Simulation summary

Calculations on the band of the O-H stretch of weakly hydrogen-bonded OH bonded to Si (the lower in wavenumber of 2 such; 2 modes per cell) at the reacting site before the step O-H* + HfCp(NMe2)3 → O-Hf(C5H5)(NMe2)2* + HNMe2 on α-cristobalite SiO2(101) with 4.9 single silanols per nm² (1.6 nm² cell) with PBEsol (remark: not checked against measurements) yield an infrared intensity (per cell, field normal to the surface) of 29 km/mol.

Calculations on the band of the rock of CH3 bonded to Si (the 3rd highest in wavenumber of 4 such; one mode per cell) at the reacting site after the step N-H* + SiMe3(NMe2) → N-SiMe3* + HNMe2 on amorphous Si3N4 with 4.3 NH2 and 4.3 NH per nm² (1.2 nm² cell) with r2SCAN+rVV10 (remark: not checked against measurements; one small patch, and a learned potential made the glass; the product may have lower forms) yield an infrared intensity (per cell, field normal to the surface) of 0.4 km/mol.

Calculations on the band of the symmetric Si-H stretch of SiH2 bonded to Cl and Si (one mode per cell) at the reacting site after the step SiH2Cl2(g) → SiH2Cl* + Cl* (at two neighbouring top atoms (bare Si and bare Si)) on Si(111) surface with all other sites capped by H (lateral cell size 1.2 nm²) with rev-vdW-DF2 (remark: not checked against measurements; the product may have lower forms) yield an infrared intensity (per cell, field normal to the surface) of 5.3 km/mol.

Calculations on the band of the bend of SiH bonded to three Ru (the higher in wavenumber of 2 such; one mode per cell) at the reacting site after the step SiH3(NiPr2) → SiH3* + NiPr2* on clean Ru(0001) (lateral cell size 1.0 nm²) with rev-vdW-DF2 (remark: not checked against measurements; the product may have lower forms) yield an infrared intensity (per cell, field normal to the surface) of 0.0 km/mol.